Computed values

TiTa3Co8 in P-4m2 was studied in GGA-PBEsol, where its theoretical density equals 12.19 g/cm3, its average nearest-neighbor distance ⟨d_NN⟩ equals 2.464 angstrom, its cell length a equals 4.678 angstrom, its cell parameter along the c axis equals 6.616 angstrom and its ⟨d⟩ from the Ta site to its 16 NNs equals 2.775 angstrom.

Within GGA-PBE, Ag2Al2Se3Te in C2 is found to have a theoretical density of 4.923 g/cm3, an average nearest-neighbor distance ⟨d_NN⟩ of 2.518 angstrom, a cell length a of 12.83 angstrom, a b of 6.081 angstrom, a cell parameter along the c axis of 6.179 angstrom and a β angle of the conventional unit cell of 117.4 deg.

Within GGA-PBE, InScNP in P3m1 is found to have a theoretical density of 4.283 g/cm3, an average nearest-neighbor distance ⟨d_NN⟩ of 2.282 angstrom, a cell length a of 3.836 angstrom, a cell parameter along the c axis of 6.230 angstrom and a ⟨d⟩ from the P site to its 4 NNs of 2.506 angstrom.

Cu4As2S in P4/mmm was studied in GGA-PBE, where its theoretical density equals 6.021 g/cm3, its average nearest-neighbor distance ⟨d_NN⟩ equals 2.461 angstrom, its cell length a equals 4.945 angstrom, its cell parameter along the c axis equals 4.919 angstrom and its average Cu-site bond length (first coordination sphere) equals 2.468 angstrom.

SnF2 in Fm-3m was studied in DFT-LDA, where its theoretical density equals 5.575 g/cm3, its average nearest-neighbor distance ⟨d_NN⟩ equals 2.475 angstrom, its cell length a equals 5.715 angstrom and its ⟨d⟩ from the Sn site to its 8 NNs equals 2.475 angstrom. When SnF2 (monoclinic, C2/c) is measured, the density is 4.87 g/cm³ (293 K).

Sn5S7Se3 in P3m1 (P3m1 order with 10% unlike pairs) was studied in PBE+D3(BJ), where its theoretical density equals 5.010 g/cm3, its average nearest-neighbor distance ⟨d_NN⟩ equals 2.621 angstrom, its cell length a equals 3.715 angstrom and its cell parameter along the c axis equals 29.25 angstrom.

Within GGA-PBEsol, Bi2ScAlO6 in R3 is found to have a theoretical density of 7.947 g/cm3, an average nearest-neighbor distance ⟨d_NN⟩ of 2.018 angstrom, a cell length a of 5.542 angstrom, a cell parameter along the c axis of 13.80 angstrom and a ⟨d⟩ from the Sc site to its 6 NNs of 2.099 angstrom.

B2 MnZn ((001)-plane biaxial strain: +1.6%) was studied in GGA-PBE, where its theoretical density equals 7.220 g/cm3, its average nearest-neighbor distance ⟨d_NN⟩ equals 2.621 angstrom, its shortest center-to-vertex distance in the Zn coordination polyhedron equals 2.621 angstrom, its longest Zn bond length in the first coordination shell equals 2.621 angstrom and its ε_zz (z normal to the (001) plane) equals -2.897 %.

cubic LiI ((001)-plane biaxial strain: -1%) was studied in GGA-PBEsol, where its theoretical density equals 4.385 g/cm3, its average nearest-neighbor distance ⟨d_NN⟩ equals 2.922 angstrom, its shortest center-to-vertex distance in the Li coordination polyhedron equals 2.922 angstrom, its longest Li bond length in the first coordination shell equals 2.969 angstrom and its ε_zz (z normal to the (001) plane) equals 0.602 %. Experimentally, unstrained LiI (Fm-3m) has a density of 4.08 g/cm³ (298 K, Eu-activated).

Within GGA-PBEsol, WSi in P-6m2 is found to have a theoretical density of 11.98 g/cm3, an average nearest-neighbor distance ⟨d_NN⟩ of 2.509 angstrom, a cell length a of 3.111 angstrom, a cell parameter along the c axis of 3.503 angstrom and a ⟨d⟩ from the Si site to its 6 NNs of 2.509 angstrom.

Hf2ZrVO8 in Pmm2 was studied in GGA-PBE, where its theoretical density equals 7.946 g/cm3, its average nearest-neighbor distance ⟨d_NN⟩ equals 2.027 angstrom, its cell length a equals 3.543 angstrom, its b equals 3.546 angstrom, its cell parameter along the c axis equals 10.43 angstrom and its ⟨d⟩ from the V site to its 4 NNs equals 1.982 angstrom.

Ce in P63/mmc was studied in GGA-PBEsol (remark: doubtful), where its theoretical density equals 9.743 g/cm3, its average nearest-neighbor distance ⟨d_NN⟩ equals 3.121 angstrom, its cell length a equals 3.121 angstrom and its shortest interatomic distance involving Ce equals 3.121 angstrom. Experimentally, Ce (fcc, Fm-3m) has a density of 6.771 g/cm³ (293 K, X-ray).